Computed values

Task: estimate the PBEsol result for Al3SbTe2 in Immm, No. 71.
Answer: D(E) averaged from about 0.2 eV below to about 0.2 eV above E_F 0.283 states/eV per atom, G_VRH 34.96 GPa, Young's modulus E in the Hill approximation 88.75 GPa, Hill-averaged Poisson ratio 0.269, longitudinal wave speed c_L in a polycrystal 4.554 km/s and transverse sound velocity v_t of the polycrystalline aggregate 2.559 km/s